First-principles data

Calculations on the gas-phase dissociation Te(NHMe)(NEtMe)⁺ → Te(NEtMe) + NHMe⁺ (rearranged) with ωB97M-V//ωB97X-D3(BJ) (remark: not checked against measurements; the ion is at best metastable) yield a fragmentation energy at 0 K of 0.83 eV.

With ωB97M-V//ωB97X-D3(BJ), we obtain for the gas-phase dissociation MgCp(OtBu)⁻ → Mg(OtBu) + Cp⁻ (remark: not checked against measurements; the ion is at best metastable) a fragmentation energy at 0 K of 1.77 eV.

Calculations on the gas-phase dissociation Pt(CO)2(py)⁺ → Pt(CO)2⁺ + pyridine (py: pyridine) with ωB97M-V//ωB97X-D3(BJ) (remark: not checked against measurements; far from the other functionals) yield a fragmentation energy at 0 K of 2.38 eV.

With ωB97M-V//ωB97X-D3(BJ), we obtain for the gas-phase dissociation NbCl5(SMe2)⁺ (in loosely held pieces) → NbCl5⁺ + Me2S (remark: not checked against measurements; DFT may falsely share the charge between the ion's pieces) a fragmentation energy at 0 K of 2.22 eV.

Calculations on the gas-phase dissociation ScCp2H⁻ → ScCp2⁻ + H with ωB97M-V//ωB97X-D3(BJ) (remark: not checked against measurements; a ground state's spin is unsure) yield a fragmentation energy at 0 K of 3.31 eV.

With ωB97M-V//ωB97X-D3(BJ), we obtain for the gas-phase Cl-loss channel [PCl2(NiPr2)]⁺ → [PCl(NiPr2)]⁺ + Cl (remark: not checked against measurements; the ion is at best metastable) a fragmentation energy at 0 K of 1.47 eV.

With ωB97M-V//ωB97X-D3(BJ), we obtain for the gas-phase dissociation GaMe3(thf)⁻ (in loosely held pieces) → GaMe3⁻ + THF (thf: tetrahydrofuran) (remark: not checked against measurements; the ion is at best metastable; a dipole-bound anion wouldn't show in this basis) a fragmentation energy at 0 K of 0.26 eV.

Calculations on Cr(C6H6)(CO)3⁻(g) → Cr(CO)3⁻(g) + C6H6(g) with ωB97M-V//ωB97X-D3(BJ) (remark: not checked against measurements; the double hybrid and the other functionals disagree; a ground state's spin is unsure; the ion is at best metastable; a dipole-bound anion wouldn't show in this basis) yield a fragmentation energy at 0 K of 1.56 eV.

With ωB97M-V//ωB97X-D3(BJ), we obtain for the gas-phase dissociation Ir(iPr-amd)(C2H4)⁺ → Ir(C2H4)⁺ + iPr-amd (iPr-amd: N,N'-diisopropylacetamidinato) (remark: not checked against measurements) a fragmentation energy at 0 K of 5.10 eV.

With ωB97M-V//ωB97X-D3(BJ), we obtain for the gas-phase dissociation ZrH(iPr)3⁺ (rearranged) → ZrH(iPr)2 + iPr⁺ (remark: not checked against measurements) a fragmentation energy at 0 K of 3.08 eV.

Calculations on the gas-phase dissociation YCl2(NiPr2)⁻ (rearranged) → YCl(NiPr2) + Cl⁻ with ωB97M-V//ωB97X-D3(BJ) (remark: not checked against measurements) yield a fragmentation energy at 0 K of 2.75 eV.

Calculations on the gas-phase dissociation Ti(OMe)4(OMe2)⁺ → Ti(OMe)3(OMe2)⁺ + OCH3 with ωB97M-V//ωB97X-D3(BJ) (remark: not checked against measurements) yield a fragmentation energy at 0 K of 0.69 eV.

Calculations on the dissociation of gaseous SbH2(NiPr2)⁺ into SbH(NiPr2) and H⁺ with ωB97M-V//ωB97X-D3(BJ) (remark: not checked against measurements; the ion is at best metastable) yield a fragmentation energy at 0 K of 8.84 eV.

Calculations on the gas-phase dissociation SiH(NMe2)2⁺ → SiH(NMe2) + NMe2⁺ (rearranged) with ωB97M-V//ωB97X-D3(BJ) (remark: not checked against measurements) yield a fragmentation energy at 0 K of 2.50 eV.

With ωB97M-V//ωB97X-D3(BJ), we obtain for the gas-phase dissociation Hf(allyl)(NMe2)3⁻ → Hf(NMe2)3 + allyl⁻ (remark: not checked against measurements) a fragmentation energy at 0 K of 2.69 eV.

Calculations on the gas-phase dissociation V(NtBu)Br3⁻ → VBr3⁻ + NtBu with ωB97M-V//ωB97X-D3(BJ) (remark: not checked against measurements; far from the other functionals; the double hybrid and the other functionals disagree) yield a fragmentation energy at 0 K of 3.40 eV.

With ωB97M-V//ωB97X-D3(BJ), we obtain for the gas-phase dissociation NbCl4(OtBu)⁻ → NbCl3(OtBu)⁻ + Cl (remark: not checked against measurements) a fragmentation energy at 0 K of 4.08 eV.

Calculations on the gas-phase dissociation Hf(allyl)(NMe2)3⁺ → Hf(NMe2)3 + allyl⁺ with ωB97M-V//ωB97X-D3(BJ) (remark: not checked against measurements) yield a fragmentation energy at 0 K of 4.39 eV.

Calculations on the gas-phase dissociation Nb(SiMe3)F4⁻ → NbF4 + SiMe3⁻ with ωB97M-V//ωB97X-D3(BJ) (remark: not checked against measurements) yield a fragmentation energy at 0 K of 2.94 eV.

With ωB97M-V//ωB97X-D3(BJ), we obtain for the gas-phase dissociation P(NH2)(OtBu)2⁺ → P(NH2)(OtBu) + OtBu⁺ (rearranged) (remark: not checked against measurements) a fragmentation energy at 0 K of 2.39 eV.

With ωB97M-V//ωB97X-D3(BJ), we obtain for the gas-phase dissociation Cu(acac)(py)⁺ → Cu(acac) + pyridine⁺ (acac: acetylacetonato, py: pyridine) (remark: not checked against measurements; the double hybrid and the other functionals disagree) a fragmentation energy at 0 K of 4.10 eV.

With ωB97M-V//ωB97X-D3(BJ), we obtain for the gas-phase dissociation CrO2(OH)(OiPr)⁺ → CrO2(OiPr) + OH⁺ (remark: not checked against measurements; the double hybrid and the other functionals disagree; the ion is at best metastable) a fragmentation energy at 0 K of 6.31 eV.

With ωB97M-V//ωB97X-D3(BJ), we obtain for the gas-phase dissociation MnCp(CO)2(NH3)⁻ (in loosely held pieces) → Mn(CO)2(NH3) + Cp⁻ (remark: not checked against measurements; the double hybrid and the other functionals disagree; spin-contaminated) a fragmentation energy at 0 K of 2.56 eV.

With ωB97M-V//ωB97X-D3(BJ), we obtain for the gas-phase dissociation PtCl2(PMe3)⁺ → PtCl(PMe3)⁺ + Cl (remark: not checked against measurements) a fragmentation energy at 0 K of 2.83 eV.

Calculations on the gas-phase dissociation CoCl2(thf)⁺ → CoCl2⁺ + THF (thf: tetrahydrofuran) with ωB97M-V//ωB97X-D3(BJ) (remark: not checked against measurements) yield a fragmentation energy at 0 K of 2.83 eV.

Calculations on the gas-phase dissociation Mg(EtCp)(NH2)⁺ → Mg(EtCp)⁺ + NH2 with ωB97M-V//ωB97X-D3(BJ) (remark: not checked against measurements) yield a fragmentation energy at 0 K of 1.94 eV.

With ωB97M-V//ωB97X-D3(BJ), we obtain for the gas-phase dissociation ScCl3(py)⁺ → ScCl3⁺ + pyridine (py: pyridine) (remark: not checked against measurements) a fragmentation energy at 0 K of 2.90 eV.

Calculations on the gas-phase dissociation LaEt3⁻ → LaEt2⁻ (rearranged) + C2H5 with ωB97M-V//ωB97X-D3(BJ) (remark: not checked against measurements) yield a fragmentation energy at 0 K of 2.28 eV.

With ωB97M-V//ωB97X-D3(BJ), we obtain for the gas-phase dissociation Hf(SiH3)(NMe2)3⁺ → Hf(SiH3)(NMe2)2 + NMe2⁺ (rearranged) (remark: not checked against measurements) a fragmentation energy at 0 K of 2.65 eV.

With ωB97M-V//ωB97X-D3(BJ), we obtain for the gas-phase dissociation TeMe(NiPr2)⁺ → TeMe + NiPr2⁺ (rearranged) (remark: not checked against measurements; the ion is at best metastable) a fragmentation energy at 0 K of -0.67 eV.

Calculations on the gas-phase dissociation SbCl2(NEtMe)⁻ → SbCl(NEtMe)⁻ + Cl with ωB97M-V//ωB97X-D3(BJ) (remark: not checked against measurements) yield a fragmentation energy at 0 K of 3.41 eV.

With ωB97M-V//ωB97X-D3(BJ), we obtain for the gas-phase dissociation NbCl4(OSiMe3)⁻ → NbCl4⁻ + OSiMe3 (remark: not checked against measurements) a fragmentation energy at 0 K of 4.28 eV.